First-principles data

We ran PBE on GaTaC₂ [P6₃mc] and found that its elastic tensor component C13 is 85.60 GPa, its elastic tensor component C33 is 259.0 GPa, its elastic tensor component C44 is 41.86 GPa, its νH is 0.325, its longitudinal sound velocity vl (polycrystalline) is 5.399 km/s and its polycrystalline shear wave velocity is 2.748 km/s.
We ran PBE+D3(BJ) on Ga3P2Sb [P3m1] (remark: doubtful) and found that its elastic tensor component C13 is 35.77 GPa, its elastic tensor component C33 is 142.3 GPa and its elastic tensor component C44 is 35.11 GPa.
When ScInN₂ [R-3m] is calculated with PBE, the elastic tensor component C13 is 86.13 GPa, the elastic tensor component C33 is 333.3 GPa and the elastic tensor component C44 is 74.28 GPa.
We ran vdW-DF-cx on NbS₂ [P-3m1] and found that its elastic tensor component C13 is 14.54 GPa, its elastic tensor component C33 is 59.71 GPa and its elastic tensor component C44 is 25.33 GPa.
When γ-TiAl is calculated with LDA, the elastic tensor component C13 is 98.14 GPa, the elastic tensor component C33 is 185.5 GPa and the elastic tensor component C44 is 125.6 GPa.
We ran LDA on GePbCSn [R3m] and found that its elastic tensor component C13 is 35.82 GPa, its elastic tensor component C33 is 147.6 GPa, its elastic tensor component C44 is 36.23 GPa and its νH is 0.274.
We ran r2SCAN on Mo₂RuCo [P4/mmm] and found that its elastic tensor component C13 is 220.4 GPa, its elastic tensor component C33 is 426.8 GPa, its elastic tensor component C44 is 152.3 GPa, its νH is 0.310, its longitudinal sound velocity vl (polycrystalline) is 6.478 km/s and its polycrystalline shear wave velocity is 3.398 km/s.
We ran GFN1-xTB (tight binding) on SnSi4C5 [I-4m2] and found that its elastic tensor component C13 is 134.3 GPa, its elastic tensor component C33 is 298.2 GPa, its elastic tensor component C44 is 142.0 GPa, its νH is 0.247, its calculated Vickers hardness (empirical relation) is 18.07 GPa and its longitudinal sound velocity vl (polycrystalline) is 9.263 km/s.
We ran PBEsol on Ga₂AlP₃ [I-4m2] and found that its elastic tensor component C13 is 62.28 GPa, its elastic tensor component C33 is 132.1 GPa, its elastic tensor component C44 is 63.94 GPa, its νH is 0.254, its calculated Vickers hardness (empirical relation) is 7.595 GPa and its longitudinal sound velocity vl (polycrystalline) is 6.561 km/s.
We ran LDA on AlB2-type WB₂ [P6/mmm] and found that its elastic tensor component C13 is 282.1 GPa, its elastic tensor component C33 is 439.1 GPa and its elastic tensor component C44 is 158.9 GPa.
We ran GFN1-xTB (tight binding) on SnSi₁₁ [R3] and found that its elastic tensor component C13 is 44.09 GPa, its elastic tensor component C33 is 167.3 GPa and its elastic tensor component C44 is 32.59 GPa.
When HfNbCN [P4/mmm] is calculated with PBEsol, the elastic tensor component C13 is 118.6 GPa, the elastic tensor component C33 is 607.6 GPa, the elastic tensor component C44 is 150.2 GPa, the νH is 0.236, the longitudinal sound velocity vl (polycrystalline) is 7.120 km/s and the polycrystalline shear wave velocity is 4.184 km/s.